crystal & space group & system & method & remark & result \\
\hline
Cd$_{2}$CoO$_{6}$Te & Fm$\bar{3}$m & using the CoPb$_{2}$TeO$_{6}$ cell parameters & GGA-PBEsol & - & average DOS within approximately ±0.2 eV of the Fermi level 0.641 states/eV per atom; spin polarization near E$_{F}$ -92.12 %; largest local spin magnetic moment μ$_{spin}$ 2.606 Bohr magnetons \\
hafnium phosphide (Hf$_{2}$P) & P$\bar{6}$2m & - & r²SCAN & - & cell volume per atom 18 Å³/atom \\
CuO$_{3}$Si & Pmn2$_{1}$ & at 0.5 GPa & PBE+D3(BJ) & - & unit-cell parameter a 2.845 Å; b-axis lattice constant 4.426 Å; c-axis length 9.535 Å; mass per unit volume 3.863 g/cm3; mean NN distance 1.666 Å; shortest Cu nearest-neighbour distance 1.804 Å \\
WMoS2Te2 & - & sheet, +4% biaxial strain in its plane & GGA-PBE & - & mean NN distance 2.553 Å; out-of-plane distance between the outermost atoms 3.729 Å; shortest W nearest-neighbour distance 2.392 Å; longest W bond length in the first coordination shell 2.923 Å \\
strontium hafnium tin oxide (Sr$_{2}$HfSnO$_{6}$) & Fm$\bar{3}$m & - & GGA-PBEsol & - & E$_{f}$ -2.8 eV/atom \\
Heusler Ag$_{2}$InLi & - & - & GGA-PBE & - & bulk modulus K 61 GPa \\
Mo$_{4}$STe$_{7}$ & P3m1 & +2.25% [1$\bar{1}$00]/[11$\bar{2}$0] shear strain & rev-vdW-DF2 & - & mean NN distance 2.674 Å; shortest Te nearest-neighbour distance 2.713 Å; longest Te bond length in the first coordination shell 2.748 Å \\
cobalt nickel silicide (Co$_{4}$NiSi$_{10}$) & I4/mmm & biaxial ε$_{∥}$ = -1%, (110) plane & GGA-PBEsol & doubtful: the differences between the cells may be largely numerical noise or rounding & average DOS within approximately ±0.4 eV of the Fermi level 0.274 states/eV per atom \\
indium aluminum arsenide (InAl$_{2}$As$_{3}$) & P3m1 & - & MACE-MPA-0 (machine-learned potential) & - & cell volume per atom 25 Å³/atom \\
tin platinum sulfide (SnPtS$_{4}$) & - & atomically thin sheet, +2% uniaxial strain along the shortest lattice vector & r²SCAN & - & in-plane transverse strain -0.413 % \\
Sn4Ge7Si & P3m1 & +2.25% shear strain between [0001] and [11-20] & r²SCAN & - & mean NN distance 2.523 Å; shortest Sn nearest-neighbour distance 2.583 Å; longest Sn bond length in the first coordination shell 2.837 Å \\
titanium zirconium chromium nitride (TiZrCrN$_{3}$) & I4mm & - & SevenNet-0 (machine-learned potential) & - & bulk modulus K 263 GPa \\
fluorite-type CoSi2 & Fm-3m & -0.5% biaxial strain in the (111) plane & LDA & without LO-TO splitting & highest phonon wavenumber at q = 0 (without LO–TO splitting) 360 cm-1 \\
SSe$_{3}$Ti$_{2}$ & P$\bar{3}$m1 & P$\bar{3}$m1 site ordering, fraction of unlike pairs = 25% & PBE+D3(BJ) & - & cell volume per atom 20 Å³/atom \\
lead silver zirconium telluride (PbAg$_{2}$ZrTe$_{4}$) & Cmm2 & using the BaAg$_{2}$ZrTe$_{4}$ cell parameters & GGA-PBE & - & mean NN distance 2.832 Å; Pb-site bond length averaged over the 10 nearest neighbours 3.553 Å \\
In3Al2GaSe6 & - & sheet, +2.25% biaxial strain in its plane & PBE0@PBE & doubtful & electron affinity (EA) 3.9 eV \\
Ga2AlP3 & I-4m2 & +1.5% biaxial strain in the (001) plane & GGA-PBEsol & - & cell volume per atom 21 Å³/atom \\
Ge$_{3}$Si$_{5}$ & Amm2 & biaxial ε$_{∥}$ = +4.5%, (001) plane & r²SCAN & without LO-TO splitting & highest phonon wavenumber at q = 0 (without LO–TO splitting) 450 cm-1 \\
double perovskite Ba$_{2}$NbO$_{6}$Sc & - & - & GGA-PBEsol & - & bulk modulus K 160 GPa \\
Nb$_{3}$V$_{3}$Sn$_{2}$ intermetallic & R32 & biaxial ε$_{∥}$ = -0.8%, (0001) plane & GGA-PBE & - & average DOS within approximately ±0.2 eV of the Fermi level 1.388 states/eV per atom \\
GaPSe4 & I-4 & -3.6% biaxial strain in the (001) plane & RPBE & - & computed VBM–CBM gap 1.7 eV \\
NbS$_{4}$Se$_{4}$W$_{3}$ & Pm & +0.75% [010] uniaxial strain & r2SCAN+D3(BJ) & - & unit-cell parameter a 5.654 Å; b-axis lattice constant 3.300 Å; c-axis length 12.64 Å; mass per unit volume 7.661 g/cm3; mean NN distance 2.450 Å; shortest Nb nearest-neighbour distance 2.435 Å \\
tantalum arsenide (TaAs) & F$\bar{4}$3m & - & SevenNet-l3i5 (machine-learned potential) & - & cell volume per atom 25 Å³/atom \\
GeS$_{4}$Sb$_{2}$ & - & atomically thin sheet & GGA-PBEsol & - & mean NN distance 2.631 Å; out-of-plane distance between the outermost atoms 9.810 Å; unit-cell parameter a 3.806 Å; mean radius of the first coordination shell around the sulfur site 2.749 Å \\
tin silicide (Sn$_{3}$Si$_{5}$) & Amm2 & - & MACE-MPA-0 (machine-learned potential) & - & cell volume per atom 26 Å³/atom \\
lead lanthanum nickel sulfide (PbLaNi$_{2}$S$_{6}$) & Fm$\bar{3}$m & - & GGA-PBEsol & - & mass per unit volume 6.006 g/cm3; mean NN distance 2.432 Å; unit-cell parameter a 8.985 Å; Pb-site bond length averaged over the 12 nearest neighbours 3.177 Å \\
Pb3Mg3S2Se4 & P4mm & - & r²SCAN & - & mass per unit volume 6.016 g/cm3; mean NN distance 2.708 Å; unit-cell parameter a 4.149 Å; c-axis length 17.23 Å; Mg-site bond length averaged over the 6 nearest neighbours 2.846 Å \\
scandium gallium nitride (ScGaN$_{2}$) & R$\bar{3}$m & biaxial ε$_{∥}$ = +0.5%, (10$\bar{1}$0) plane & r²SCAN & - & energy difference ΔE with respect to the unstrained lattice 0.606 meV/atom; ⟨σ$_{∥}$⟩ (tension positive) 2.034 GPa \\
Ge$_{5}$Si$_{3}$ & P$\bar{4}$3m & biaxial ε$_{∥}$ = -0.5%, (001) plane & CHGNet 0.3.0 (machine-learned potential) & - & energy difference ΔE with respect to the unstrained lattice 0.008 meV/atom; ⟨σ$_{∥}$⟩ (tension positive) -0.024 GPa \\
C$_{2}$SiSn & P3m1 & - & PET-MAD-S 1.6+D3(BJ) (machine-learned potential) & - & cell volume per atom 13 Å³/atom \\
Na$_{4}$SSe & Amm2 & - & GGA-PBE & - & cell volume per atom 22 Å³/atom \\
Na$_{2}$O$_{4}$SiZn & Pc & - & r²SCAN & - & shortest Si nearest-neighbour distance 1.637 Å; longest Si bond length in the first coordination shell 1.644 Å \\